Computed values

Task: estimate the DFT (r2SCAN) result for the cesium potassium indium oxide CsKIn2O2 (Cm).
Answer: electron effective mass m* 0.51 m0

Task: estimate the DFT (r2SCAN) result for intermetallic Ta2CrCo3 (R-3m).
Answer: N(E) within ~0.4 eV of EF 1.163 states/eV per atom, Voigt–Reuss–Hill shear modulus 137.9 GPa, E_Hill 353.4 GPa, elastic stiffness constant C11 470.7 GPa, elastic stiffness constant C12 155.7 GPa and elastic stiffness constant C13 170.9 GPa